Computed values

With r2SCAN+rVV10, we obtain for the etch step CCl4(g) → CCl3 (near the surface, with no covalent bond to it) + Cl (on 1 Ti), with the surface's Ti-O and Ti-O parted, where the CCl3 is held as a cation (CCl4 breaking its C-Cl bond) on anatase TiO2(001) without adsorbates (1.28 nm² cell) (remark: the saddle may be that of another motion; the surface is metastable, as it has a lower form) a Bader charge on the reacting Ti atom in the transition state of 2.26 e, a Bader charge on the reacting O atom in the transition state of -1.09 e, a Bader charge on the reacting C atom in the transition state of 0.46 e and a Bader charge on the reacting Cl atom in the transition state of -0.61 e.